Calculated properties

r2SCAN gives AlIn$_2$Pt$_2$RhZr$_3$ (Amm2, #38) a computed band gap with spin-orbit coupling of 0.00 eV.
r2SCAN predicts that MgS$_6$Y$_5$ (C2/m, #12) has a resistivity times mean free path along worst axis of 28.0 ×10⁻¹⁶ Ω m².
r2SCAN gives GaMg$_2$ (P-62c, #190) an absorption of a small sphere in water (400 to 700 nm) of 6.6 μm²/μm³ and an absorption of a small sphere in water (700 to 1350 nm) of 2.4 μm²/μm³.
r2SCAN gives Co$_2$Ni (I4$_1$/amd, #141) a states at the Fermi level of 0.74 per eV per atom.
r2SCAN shifted to the HSE06 gap predicts that Ge$_2$O$_6$Pb (P-31m, #162) has a refractive index at 589 nm (across c) of 2.37 and a refractive index at 589 nm (along c) of 2.33.
r2SCAN gives F$_8$HgRa$_2$ (Immm, #71) a resistivity times mean free path along worst axis of 664 ×10⁻¹⁶ Ω m² and a spin polarisation of current of -74 %.
r2SCAN predicts that La2Zn3 (Cmcm) has a resistivity times mean free path along worst axis of 32.4 ×10⁻¹⁶ Ω m² and a spin polarisation of current of 10 %.
r2SCAN predicts that H$_{12}$Ir$_2$Sr$_3$ (P-3m1, #164) has a computed band gap of 3.84 eV.